{"formula": "substitutional F at the O site in a-InGaZnO with In:Ga:Zn = 1:4:1", "case": "at an O site originally bonded to Ga at 1.85 Å, Ga at 1.90 Å, Ga at 2.13 Å, Zn at 2.20 Å", "xc": "DFT (r2SCAN)", "remark": "a learned potential made the glass; not checked against measurements; one site in one model", "O vacancy filling energy relative to ½F₂ (q = 0 empty, q = +1 filled, EF at the CBM, negative if exothermic) [eV]": -4.65, "O vacancy filling energy relative to ½F₂ (q = +2 empty, q = +1 filled, EF at the CBM, negative if exothermic) [eV]": -4.44}
{"formula": "cubic diamond (C)", "case": "Be at a substitutional site (BeC)", "xc": "r2SCAN with HSE06 band edges", "remark": "the host's gap may be too narrow", "(0/+) CTL above the VBM [eV]": 0.65, "(0/+) CTL below the CBM [eV]": 4.64, "(−/0) CTL above the VBM [eV]": 1.20, "(−/0) CTL below the CBM [eV]": 4.10}
{"formula": "wurtzite-structure AlN containing 16.7 at.% zinc and 16.7 at.% hafnium relative to total cations", "case": "(0001) film at +3% biaxial strain, one quasi-random Al32Zn8Hf8N48 cell", "xc": "DFT (LDA)", "remark": "not checked against measurements", "c-axis longitudinal speed of sound under open-circuit conditions [km/s]": 7.08}
{"formula": "a-In–Ga–Zn–O with cation ratio In:Ga:Zn = 3:1:1", "case": "In atom (bonded to 6 O; 3.83 Å from the defect) at interstitial H (charge -1; as a hydroxyl; nearest metals In at 2.7 Å, In at 2.7 Å, In at 2.9 Å, In at 3.0 Å and Ga at 3.0 Å)", "xc": "DFT (r2SCAN)", "remark": "not checked against measurements; a learned potential made the glass; metals trap two of the electrons, and in HSE06 such forms are almost never as stable as charge +1; without the cell's charged background, about 0.2 eV higher per unit of positive charge; with the core hole its sign may differ", "In 1s BE shift (initial state only) vs. mean In BE of the defect-free film [eV]": 0.02, "initial-state In 1s core-level binding energy shift relative to the same atom in the defect-free structure [eV]": 0.07}
{"formula": "amorphous In-Ga-Zn oxide (In:Ga:Zn = 3:1:2)", "case": "O atom (bonded to 2 In and 2 Zn at 2.02 to 2.23 Å), defect-free, quenched sample 2", "xc": "DFT (r2SCAN)", "remark": "such values missed their lab check; a learned potential made the glass", "¹⁷O quadrupole coupling constant (C_Q) [MHz]": 3.99, "electric-field-gradient (EFG) asymmetry η": 0.39}
{"formula": "initially bare GaAs(110), after adsorbing 5.9 Cl per nm²", "case": "removal of one surface atom as AsCl3(g), 1.35 nm² cell", "xc": "rev-vdW-DF2//r2SCAN+rVV10", "remark": "not checked against measurements; a rebuilt layer, which a real surface needn't reach; an upper bound", "ΔE_removal at the most favorable site found, with any ligands drawn from the surface [eV]": 4.47}
{"formula": "a-In–Ga–Zn–O with cation ratio In:Ga:Zn = 2:2:1", "case": "Ga atom (bonded to 4 O; 2.86 Å from the defect) at interstitial H (charge +1; as a hydroxyl; nearest metals Zn at 2.3 Å, Zn at 2.5 Å, In at 2.7 Å, Ga at 2.9 Å and Ga at 3.0 Å)", "xc": "LAK on r2SCAN geometries", "remark": "such values missed their lab check; a learned potential made the glass; includes a lasting rearrangement of the glass", "nuclear quadrupole coupling constant C_Q of ⁷¹Ga [MHz]": 21.5}
{"formula": "gas-phase dissociation SnH2(iPr) → SnH2 + iPr", "xc": "ωB97M-V//ωB97X-D3(BJ)", "remark": "not checked against measurements", "0 K bond dissociation energy [eV]": 1.39}
{"formula": "bare TiN(100)", "case": "surface N atom (bonded to 5 Ti, and to Al of the adsorbate; 0.1 Å above the adsorbate-free surface's top heavy atom) beside intact adsorbed AlMe2(OiPr), coverage 0.86 per nm²", "xc": "PBEsol ΔSCF on r2SCAN+rVV10 geometries", "remark": "its lab check passed, but had no case like this", "N 1s binding energy (referenced to the Fermi level, calibrated to one measured line) [eV]": 397.33, "EB(N 1s) − EB(substrate N 1s) [eV]": -0.10}
{"formula": "bare Cu(111)", "case": "reaction Ru(tmm)(CO)3 → Ru(CO)3* + tmm* (Ru(tmm)(CO)3 = tricarbonyl(trimethylenemethane)ruthenium) at a full inhibitor layer of CF3COOH (bound by CF3COOH → C2O2F3* + ½ H2; 6.1 per nm²), 1.48 nm² cell, gas at 10 Pa", "xc": "transition-state theory on optB88-vdW//r2SCAN+rVV10", "remark": "not checked against measurements; a surface atom is drawn up, over an unknown barrier; from a constrained structure, not a true saddle; the final products' energy is unknown; with estimated vibrations", "log10 of the site-normalized net reaction rate in s⁻¹ at 150 °C, with competing channels neglected": -32.0, "log10 of the site-normalized net reaction rate in s⁻¹ at 250 °C, with competing channels neglected": -26.0, "log10 of the site-normalized net reaction rate in s⁻¹ at 350 °C, with competing channels neglected": -21.8}
{"formula": "antipolar orthorhombic (Pbca) HfO2 with N on 6.25% of the anion sites and compensating vacancies on 3.12% of the O sites", "case": "stress-free, Hf32O58N4 cell", "xc": "DFT (r2SCAN)", "remark": "not checked against measurements", "calculated band-gap energy (counting any defect levels) [eV]": 3.44}
{"formula": "H-covered 4H-SiC(0001) with bilayer steps", "case": "reaction H(g) + H* → H2(g) (abstraction by a radical) at a surface C atom at a step's edge, 2.62 nm² cell", "xc": "r2SCAN+rVV10", "ZPE(TS) − ZPE(adsorbed state) [eV]": -0.06, "zero-point energy correction to the transition-state energy relative to the separated reactants [eV]": -0.04, "zero-point correction to E_ads before reaction [eV]": 0.02, "difference in zero-point energy between the separated products and the separated reactants (products minus reactants) [eV]": -0.03}
{"formula": "monoclinic ZrO2", "sg": "P21/c", "case": "interstitial Zr, charge +1, spin 1/2, about C1 symmetry", "xc": "hybrid DFT (HSE06)", "total oxygen spin population [electrons]": 0.25, "total zirconium spin population [electrons]": 0.75}
{"formula": "MeSO3H adsorbed on β-Si3N4(0001) with 6.0 F and 6.0 NH per nm²", "case": "coverage 0.67 per nm², intact", "xc": "r2SCAN+rVV10", "net Bader charge of the adsorbate [e]": 0.02, "E_vac(after adsorption) − E_vac(before adsorption) [eV]": 0.01}
{"formula": "SiMe4 adsorbed on α-cristobalite SiO2(101) with 4.9 single silanols per nm²", "case": "coverage 0.61 per nm², intact", "xc": "r2SCAN+rVV10", "net Bader charge of the adsorbate [e]": 0.02, "E_vac(after adsorption) − E_vac(before adsorption) [eV]": -0.12}
{"formula": "TiO₂ in the rutile structure with Y on 2 of the Ti sites and 1 O site left vacant in 8 formula units", "case": "lowest arrangement found, (101) film clamped to the lattice of SnO2, space group P1, the ideal rutile cell's axes, single domain at 0 K and fixed strain", "xc": "r2SCAN+rVV10 with PBEsol's Born charges and ε∞", "remark": "this method missed its lab check; r2SCAN+rVV10 missed a lab check of how strain shifts anatase's soft mode; undoped rutile TiO2 comes out much too soft", "polarisation response to a 1 MV/cm field normal to the film, in the more polarisable sense [μC/cm2]": 3.42, "capacitive energy density at 1 MV/cm (E ⊥ film plane, softer bias direction) [J/cm³]": 1.70}
{"formula": "OH-terminated a-MoO₃ (4.1 OH/nm²) as a model for molybdenum native oxide", "case": "reaction O-H* + Hf(NMe2)4 → O-Hf(NMe2)3* + HNMe2 (Hf(NMe2)4 = tetrakis(dimethylamido)hafnium) at a full inhibitor layer of (dimethylamino)trimethylsilane (bound by SiMe3(NMe2) + H* → SiC3H9* + C2H7N; 2.7 per nm²), 1.46 nm² cell, gas at 10 Pa", "xc": "transition-state theory on optB88-vdW//r2SCAN+rVV10", "remark": "not checked against measurements; a surface atom is drawn up, over an unknown barrier; from a constrained structure, not a true saddle; may be too low, as electrons probably enter the slab's coarsely sampled conduction band; one patch of a glass that a learned potential made; the top may be a constrained point on the way into the layer; with estimated vibrations", "log10 of the site-normalized net reaction rate in s⁻¹ at 150 °C, with competing channels neglected": -1.8, "log10 of the site-normalized net reaction rate in s⁻¹ at 250 °C, with competing channels neglected": -2.2, "log10 of the site-normalized net reaction rate in s⁻¹ at 350 °C, with competing channels neglected": -2.4}
{"formula": "O vacancy in the near-interface region of crystalline monoclinic HfO₂(001) on amorphous SiO₂", "case": "6.0 Å into the amorphous SiO2 from interface 1, total charge 0, reaction: Si-Si + H2 → Si-H + H-Si", "xc": "r2SCAN+rVV10", "remark": "one path at one site in one model; an end point may not be fully relaxed; not checked against measurements", "energy of the transition state with respect to the neutral site plus free H₂ [eV]": 2.42, "energy of the final state with respect to the neutral site plus free H₂ [eV]": -0.09}
{"formula": "isolated neutral C–Rh diatomic system", "case": "lowest electronic state found, relative to the separate atoms", "xc": "scalar-relativistic PBE0", "remark": "not checked against measurements", "E_int at R = 1 Å [eV]": 24.54, "E_int at R = 1.1 Å [eV]": 10.40, "E_int at R = 1.2 Å [eV]": 2.359, "E_int at R = 1.3 Å [eV]": -2.136, "E_int at R = 1.4 Å [eV]": -4.489}
{"formula": "boron-doped wurtzite AlN (4.17% of cation sites)", "case": "(0001) film at -3% biaxial strain, one quasi-random Al46B2N48 cell", "xc": "r2SCAN+rVV10", "average Bader charge per Al atom [e]": 2.50, "average Bader charge per B atom [e]": 2.22, "average Bader charge per N atom [e]": -2.49}
{"formula": "2H-WS₂:Cl (P63/mmc, [Cl] = 7.7×10²⁰ cm⁻³, 2.08% of S sites)", "case": "bulk layered crystal, periodic array of neutral dopants, at the undoped r2SCAN+rVV10 lattice, no spin-orbit coupling", "xc": "TASK on r2SCAN+rVV10 geometries", "remark": "not checked against measurements; its carriers are neither clearly free nor bound; the conduction band edge is ill-defined", "shift of the lowest majority-spin component of the split CBM relative to the undoped CBM [eV]": -0.299, "spectral weight of the lowest level arising from conduction-band-edge splitting in the majority-spin channel [%]": 18, "dopant-induced energy shift of the second-lowest level arising from conduction-band-edge splitting in the majority-spin channel [eV]": -0.096, "spectral weight of the second-lowest level into which the conduction band edge splits (majority spin) [%]": 18, "shift on doping of the third-lowest level into which the conduction band edge splits (majority spin) [eV]": -0.055, "spectral weight of the third-lowest level into which the conduction band edge splits (majority spin) [%]": 23}
{"formula": "the aqueous cleavage of the Si-Si bond of Si(SiH3)(OH)2-SiH3 (a cluster model of silicon) by water (helped by ethylenediamine)", "case": "3 further explicit waters, etchant at 1 mol/L, associative path", "xc": "PBE0-D3(BJ)/SMD//B3LYP-D4", "remark": "this method missed its lab check; the change with temperature is unreliable", "base-10 logarithm of the per-bond Eyring rate in s⁻¹ at 80 °C and an etchant concentration of 1 mol L⁻¹": 3.7}
{"formula": "hcp Ru(10-10) with one surface Ru vacancy per cell", "case": "cut with its top layer 0.78 Å above the next, 92 Å² surface cell", "xc": "PBEsol + Boltzmann transport", "remark": "the same calculation in r2SCAN missed its lab check", "complement of the specularity parameter, 1 - p (0 for specular scattering)": 0.679, "thickness-normalized surface resistivity contribution, Δρ·t per surface, thick film, current-direction average [μΩ cm nm]": 4.61, "Δρ·d per surface, thick-film limit, I ∥ [1-210] [μΩ cm nm]": 6.00, "Δρ·d per surface, thick-film limit, I ∥ [0001] [μΩ cm nm]": 3.21, "σd (diffuse scattering, per defect) [Å²]": 21.7, "increase in ρt over the clean surface, normalized to 1 defect per nm² [μΩ cm nm]": 1.47}
{"formula": "H abstraction from adsorbed cyclo[C(CH₂CH₃)CH₂CH₂CH₂CH] giving adsorbed cyclo[C(CH₂CH₃)CH₂CH₂CHCH] and adsorbed H on Ru/Si-terminated CsCl-type RuSi(110)", "xc": "RPBE//rev-vdW-DF2", "remark": "not checked against measurements", "ΔE of reaction with adsorbates at infinite separation [eV]": 0.54}
{"formula": "the gas-phase reaction SiH2Br2 + NH3 → SiH2Br(NH2) + HBr", "xc": "ωB97M(2)//PBE0-D3(BJ)", "remark": "not checked against measurements; the barrier from the reactants' complex may be much higher", "enthalpy of activation, ΔH‡, at T = 298 K for a single step, with separated reactants as the zero of enthalpy [kJ/mol]": 24.4}
{"formula": "gas-phase reaction Nb3F15 → 3 NbF5", "xc": "ωB97M-V//PBE0-D3(BJ)", "remark": "not checked against measurements", "dissociation enthalpy ΔH_diss at 298 K [kJ/mol]": 188.5}
{"formula": "Si/Ti-terminated (131) surface of C54-type TiSi₂ with an adsorbed SiF layer (lattice constants a < b < c)", "case": "1.11 nm² cell", "xc": "rev-vdW-DF2", "surface work function at 14.5 adsorbates/nm² [eV]": 6.80, "layer-averaged Bader charge of the adsorbates at a surface density of 14.5 nm⁻² [e]": -0.12, "surface work function at 16.3 adsorbates/nm² [eV]": 7.06, "layer-averaged Bader charge of the adsorbates at a surface density of 16.3 nm⁻² [e]": -0.12}
{"formula": "a-In–Ga–Zn–O with cation ratio In:Ga:Zn = 2:1:1", "case": "O atom (bonded to 1 Ga and 2 Zn; 3.33 Å from the defect) at an O vacancy holding one H (charge +1; as H on metal; the missing O was bonded to 1 In and 2 Ga; nearest metals In at 1.9 Å, Ga at 2.4 Å, Ga at 2.7 Å, Zn at 3.2 Å and Zn at 3.3 Å)", "xc": "HSE06 on r2SCAN geometries", "remark": "such values missed their lab check; a learned potential made the glass", "¹⁷O quadrupole coupling constant (C_Q) [MHz]": 4.64}
{"formula": "SiHCl₂(ads) → SiHCl(ads) + Cl(ads) on the Ni(111) surface", "xc": "rev-vdW-DF2", "remark": "not checked against measurements", "ΔE of reaction with adsorbates at infinite separation [eV]": -0.54}
{"formula": "isolated neutral Pd–Pt diatomic system", "case": "lowest electronic state found, head-on collision, by centre-of-mass energy", "xc": "scalar-relativistic Hartree-Fock", "remark": "not checked against measurements", "distance of closest approach r0 at E = 300 eV [Å]": 0.974, "distance of closest approach r0 at E = 1000 eV [Å]": 0.741, "distance of closest approach r0 at E = 3000 eV [Å]": 0.545}
{"formula": "carbon dangling bond with three silicon back bonds near the interface between SiO₂ and the polar surfaces of 4H-SiC", "case": "0.8 Å into the 4H-SiC from interface 2, the C face, (000-1), of 4H-SiC against SiO2, total charge 0, reaction: C• + HF → C-F + H", "xc": "r2SCAN+rVV10", "remark": "one path at one site in one model; not checked against measurements", "EIS relative to neutral DB + HF(g) [eV]": -0.11, "transition-state energy relative to the isolated neutral dangling bond and gas-phase HF [eV]": 2.56, "energy of the reaction-path end point relative to the neutral dangling bond and HF at infinite separation [eV]": 1.83, "reaction energy from isolated reactants to isolated products [eV]": 1.98}
{"formula": "zincblende AlP", "sg": "F-43m", "case": "Al-site Cu (CuAl), charge -2, no free-carrier scattering", "xc": "PBEsol (partly with r2SCAN force constants) + T-matrix and Boltzmann transport", "remark": "the same calculation in r2SCAN missed its lab check on dopants that give free carriers; the defect's scattering is probably a little low", "defect density required to reduce the lattice thermal conductivity by 10% at 300 K [cm^-3]": 6.5e+18, "defect density required to reduce the lattice thermal conductivity by 50% at 300 K [cm^-3]": 1.3e+20}